First-principles data

ωB97X-D3(BJ) gives the gas-phase oxidative addition PtCl2(CO)2 + CH3OH → PtH(CH3O)Cl2(CO)2 an O–H distance in the product (broken bond) of 2.54 Å, a Mayer bond order (MBO) of the cleaved O–H bond in the product of 0.00, a newly formed Pt–O bond distance in the product of 1.96 Å, a Mayer's bond order for the new platinum-oxygen bond in the reaction product of 0.75, a newly formed Pt–H bond distance in the product of 1.53 Å and a Mayer's bond order for the new platinum-hydrogen bond in the reaction product of 0.86.